| compound | space group | case | functional | remark | result | experiment |
|---|---|---|---|---|---|---|
| tetragonal EuCu2Ga2 | P4/nmm, no. 129 | - | HSE | - | magnetization M 1.44 μ_B/atom | - |
| orthorhombic Co2PtNi | Amm2, no. 38 | -4.5% equibiaxial strain in (100), other strain components zero | SOGGA | - | calculated Eg 0.00 eV | - |
| monoclinic Sr2Ca2MgCdP4 | Cm, no. 8 | - | LMBJ | - | calculated smallest direct gap 1.897 eV | - |
| monoclinic PdSeBr | C2/m, no. 12 | - | rev-vdW-DF2 | - | V/N 24.1 Å3/atom | - |
| tetragonal PtPd2Au | P4/mmm, no. 123 | under biaxial strain of +3% in the (001) plane | rMS-RPBEl | doubtful | strain energy Es 9.689 meV per atom | - |
| 8H-ZnS | - | under biaxial strain of +1.2% in the (11-20) plane | N12 | - | electron effective mass 0.20 m0 | unstrained ZnS (phase not stated): electron mass = 0.28 m_e (at Γ) |
| rhombohedral Ti3Ag3Ir2 | R-3m, no. 166 | - | r²SCAN | - | mean density of states in a window of roughly ±0.2 eV centred on EF 0.892 states/eV per atom | - |
| HfTiCSi | R3m | - | r²SCAN | - | mean density of states in a window of roughly ±0.2 eV centred on EF 0.394 states/eV per atom; average Fermi velocity 5.024 10⁵ m/s | - |